First-principles data

Within r2SCAN+rVV10, CrMo2Te2Se4 (Pc, #7) is found to have a C11 of 44.3 GPa, a C12 of 13.6 GPa, a C13 of 12.2 GPa, a C22 of 131 GPa, a C23 of 56.0 GPa and a C33 of 133 GPa.

Within r2SCAN+U, Co2Ti3W(PO4)6 (R3) is found to have a C11 of 229 GPa, a C12 of 115 GPa, a C13 of 94.9 GPa, a C33 of 173 GPa, a C44 of 54.6 GPa and a C14 of -5.3 GPa.